Computed values

Ti3P [P42/n, no. 86], (130) facet / r²SCAN / work function Φ 3.36 eV
CoNi [Pmma, no. 51], (011) facet / r²SCAN / work function Φ 4.82 eV